Y5Ge6 (space group Cmmm)
functional: DFT-r2SCAN
magnetic moment: 0.0 μB/atom